Simulation summary

Calculations on ZrNbZn6 in P4/mmm with DFT (PBEsol) yield a resistivity at 300 K of 26.9 μΩ cm. With DFT (r2SCAN), we obtain for hexagonal TiAlC<sub>2</sub> in P-6m2, No. 187 a resistivity at 300 K of 47.4 μΩ cm. Calculations on tetragonal SrAu<sub>2</sub>Si<sub>2</sub> in I4/mmm, No. 139 (on the lattice of SrCu2Si2) with DFT (PBEsol) yield a resistivity at 300 K of 8.1 μΩ cm. With DFT (r2SCAN), we obtain for TiTa2W3 in Amm2 a resistivity at 300 K of 15.6 μΩ cm.